Simulation summary

Calculations on orthorhombic WNbB₂ in Amm2 with vdW-DF3-opt1 yield a calculated energy band gap of 0.00 eV.